Computed values

BaZn2Al4Ga in Immm
functional: HSEsol
remark: doubtful: it includes the strain energy of another functional's geometry
BaZn₂Al₅–BaZn₂Ga₅ mixing energy (Immm endmembers as reference): 7.230 meV per atom